First-principles data

DFT (PBEsol) predicts that HgSb2Se2Cl2 (space group C2/m) (+2.4% biaxial strain in the (001) plane, other dimensions held) has a strain energy per atom of 5.187 meV per atom and an average in-plane stress (σ$_{xx}$ + σ$_{yy}$)/2 (tensile > 0) of 1.166 GPa.

DFT (PBEsol) predicts that Hf$_{2}$PtAl$_{3}$ intermetallic (space group Cmmm) (constrained to the Ti$_{2}$PtAl$_{3}$ lattice) has a wavenumber of the lowest-lying optical phonon at the Brillouin zone centre (negative if imaginary) of 115.6 cm^-1.

HSE06 hybrid DFT gives hafnium phosphide (Hf$_{3}$P$_{4}$) (space group I$\bar{4}$3d) a theoretical energy gap of 0.00 eV.

PET-OMAD-S+D3(BJ) (machine-learned potential) gives AlPSe$_{3}$ (space group C2/m) an E$_{f}$ of -0.31 eV atom⁻¹.

r2SCAN meta-GGA predicts that Al3GaO4 (space group P1) (+1.2% uniaxial strain along [001]) has a mean atomic volume of 14.8 Å³/atom.

PET-MAD-S 1.6 (machine-learned potential) predicts that magnesium titanium carbide (MgTi$_{3}$C) (space group Pm$\bar{3}$m) has a G$_{VRH}$ of 90.65 GPa, a VRH Young's modulus of 228.3 GPa, an elastic tensor component C$_{11}$ of 287.2 GPa, an elastic tensor component C$_{12}$ of 93.29 GPa, an elastic tensor component C$_{44}$ of 86.68 GPa and a polycrystalline Poisson's ratio ν (Hill average) of 0.259.

DFT (PBEsol) gives Ag$_{2}$NiSn intermetallic (space group P4/mmm) a direction-averaged resistivity scaling figure of merit (ρ$_{0λ}$) of 8.744 10⁻¹⁶ Ω m², a bulk resistivity × MFP, basal plane of 8.509 10⁻¹⁶ Ω m², a c-axis resistivity scaling figure of merit (ρ$_{0λ}$) of 9.255 10⁻¹⁶ Ω m² and a polycrystalline Poisson's ratio ν (Hill average) of 0.383.

r2SCAN meta-GGA predicts that AlGa$_{2}$SbTe$_{3}$ (space group Cm) (constrained to the Ga$_{2}$AlAsTe$_{3}$ lattice) has an average distance from each atom to its closest neighbor of 2.571 Å and a mean distance d$_{avg}$ of the 4 nearest atoms from the Sb site of 2.610 Å.